Computed values

potassium pentafluoroaluminate (K₂AlF₅) (space group P4/mmm), Kᵢ⁰ defect, 32-atom simulation cell, with respect to the elemental phases / AM05 (remark: doubtful: it includes the strain energy of another functional's geometry) / formation energy 1.54 eV
ordered Sn₀.₃Ge₀.₄Si₀.₃ (space group R3m), Ge_Sn⁰ defect (next to 1 Ge and 3 Si), 30-atom simulation cell, with respect to the elemental phases / PET-OMAD-S+D3(BJ) (machine-learned potential) / formation energy -0.18 eV
Ga₃Al₂InN₃P₃ (space group P31m), V_N⁰ defect, 36-atom simulation cell, with respect to the elemental phases / DFT (PBE) / formation energy 2.18 eV
Ga₃P₂As (space group P1), V_P⁰ defect (site 3 of 4), 24-atom simulation cell, with respect to the elemental phases / PBE+D3(BJ) (remark: doubtful: it includes the strain energy of another functional's geometry) / formation energy 3.10 eV
Mo2SeTe3 (space group P3m1), neutral Se-on-Mo antisite (next to 3 Se and 3 Te), 24-atom cell, from the pure elements / MACE-MPA-0 (machine-learned potential) (remark: doubtful: it includes the strain energy of another functional's geometry) / formation energy 3.31 eV
SnGe₃Si₂N₈ (space group Imm2), Sn_Si⁰ defect, 28-atom simulation cell, with respect to the elemental phases / DFT (PBEsol) / formation energy 3.84 eV
Hf₄S₂Se₃Te₃ (space group P3m1), V_Te⁰ defect (site 3 of 3), 36-atom simulation cell, with respect to the elemental phases / PBE+D3(BJ) / formation energy 2.68 eV
ordered Hf₀.₂₅Zr₀.₇₅O₂ (space group Pmm2), V_O⁰ defect (site 4 of 6), 24-atom simulation cell, with respect to the elemental phases / SevenNet-l3i5 (machine-learned potential) / formation energy 5.85 eV
Mo₄S₄SeTe₃ (space group P3m1), V_S⁰ defect (site 2 of 4), 36-atom simulation cell, with respect to the elemental phases / MACE-MPA-0 (machine-learned potential) (remark: doubtful: it includes the strain energy of another functional's geometry) / formation energy 2.65 eV
HfGe₅N₈ (space group I-4), Hᵢ⁰ defect, 28-atom simulation cell, with respect to the elemental phases / DFT (r2SCAN) (remark: doubtful: it includes the strain energy of another functional's geometry) / formation energy 1.39 eV
ordered GaSe₀.₂₅S₀.₇₅ (space group P3m1), Se_S⁰ defect (site 1 of 3), 32-atom simulation cell, with respect to the elemental phases / PET-MAD-S 1.6+D3(BJ) (machine-learned potential) / formation energy 0.32 eV
aluminum selenide (Al₂Se₃) (space group Cc), Heᵢ⁰ defect, selenium-rich, 30 atoms/cell / DFT (r2SCAN) / formation energy 0.60 eV
HfZr₂Ti₂N₅ (space group Cm), Ti_Zr⁰ defect (site 2 of 2), 30-atom simulation cell, with respect to the elemental phases / SCAN (remark: doubtful: it includes the strain energy of another functional's geometry) / formation energy 0.19 eV
Ba₂CaPbNb₄O₁₂ (space group Fmmm), V_Nb⁰ defect, 40-atom simulation cell, with respect to the elemental phases / DFT (LDA) (remark: doubtful: it includes the strain energy of another functional's geometry) / formation energy 2.49 eV
W2SeTe3 (space group Pm), neutral W vacancy (site 3 of 4), 24-atom cell, from the pure elements / rev-vdW-DF2 (remark: doubtful: it includes the strain energy of another functional's geometry) / formation energy 1.68 eV
Sn₃Si₄Ge₇ (space group I-4m2), V_Ge⁰ defect (site 1 of 4), 28-atom simulation cell, with respect to the elemental phases / SevenNet-l3i5 (machine-learned potential) / formation energy 2.35 eV
Ga₃As₂P (space group I-4m2), As_P⁰ defect, 30-atom simulation cell, with respect to the elemental phases / PET-OMAD-S (machine-learned potential) / formation energy 0.15 eV
In4PAs2Sb (space group Amm2), neutral Sb-on-P antisite, 32-atom cell, from the pure elements / DFT (PBE) / formation energy 0.16 eV
ordered InSe₀.₅S₀.₅ (space group P-3m1), V_S⁰ defect, in-plane strain: -1.5% biaxial, plane: (0001), cell size: 32 atoms, μi = μi(pure element) / SevenNet-0+D3(BJ) (machine-learned potential) / formation energy 2.15 eV
Al₃PAsSb (space group Cm), Oᵢ⁰ defect, 36-atom simulation cell, with respect to the elemental phases / DFT (PBEsol) (remark: doubtful) / formation energy -2.37 eV
Cd₂Zn₂S₃Se (space group Pm), V_S⁰ defect (site 1 of 3), 32-atom simulation cell, with respect to the elemental phases / DFT (r2SCAN) / formation energy 2.36 eV
ordered Hf₀.₂₅Ti₀.₇₅N (space group C2/m), Hf_Ti⁰ defect (site 1 of 2), 32-atom simulation cell, with respect to the elemental phases / MACE-MPA-0 (machine-learned potential) / formation energy -0.01 eV
InGa₃AlP₅ (space group R3m), V_Ga⁰ defect (site 1 of 3), 40-atom simulation cell, with respect to the elemental phases / PET-OMat-S (machine-learned potential) / formation energy 4.03 eV
zinc oxide (ZnO), Oᵢ⁰ defect, zinc-rich, 36 atoms/cell / DFT (r2SCAN) (remark: doubtful: it includes the strain energy of another functional's geometry) / formation energy 4.75 eV